Computed values

With scalar-relativistic r2SCAN, we obtain for an isolated pair of neutral Ge and Mo atoms (lowest electronic state found, head-on collision, by centre-of-mass energy) (remark: not checked against measurements) a classical turning point at 1000 eV of 0.617 Å and a classical turning point at 3000 eV of 0.4417 Å.
With scalar-relativistic PBE0, we obtain for a pair of neutral Mn and Ni atoms in vacuum (lowest state found, impact parameter b = 0, vs. E_cm) (remark: not checked against measurements) a classical turning point at 1000 eV of 0.518 Å and a classical turning point at 3000 eV of 0.3647 Å.
With scalar-relativistic ωB97M-V, we obtain for a pair of neutral I and Os atoms in vacuum (lowest state found, impact parameter b = 0, vs. E_cm) (remark: not checked against measurements) a classical turning point at 300 eV of 1.016 Å, a classical turning point at 1000 eV of 0.760 Å and a classical turning point at 3000 eV of 0.560 Å.
With scalar-relativistic PBE0, we obtain for an isolated pair of neutral Zr and In atoms (lowest electronic state found, head-on collision, by centre-of-mass energy) (remark: not checked against measurements) a classical turning point at 1 eV of 2.168 Å, a classical turning point at 3 eV of 2.033 Å, a classical turning point at 10 eV of 1.784 Å, a classical turning point at 30 eV of 1.510 Å, a classical turning point at 100 eV of 1.197 Å and a classical turning point at 300 eV of 0.935 Å.